* Au4Cu2Sr (I4/mmm, No. 139): r²SCAN quadrupole coupling size (Cu) 0.882 MHz, highest NQR line (Cu) 0.441 MHz
* ordered SrTe0.25Se0.75 (P2/c, No. 13): r2SCAN+rVV10 mean Bader charge (Sr) 1.50 e, mean Bader charge (Te) -1.46 e, mean Bader charge (Se) -1.51 e